According to r²SCAN+rVV10, tetragonal scandium niobium antimonide (Sc2NbSb2) (P4/nmm) has a density of 6.23 g/cm³, a cohesive energy of 4.99 eV/atom and a states at Fermi level of 0.664 per eV per atom.

According to r²SCAN, trigonal barium magnesium hydride (Ba2MgH6) (P-3m1) has a density of 3.99 g/cm³, an energy above competing phases of -23 meV/atom and a cohesive energy of 2.77 eV/atom.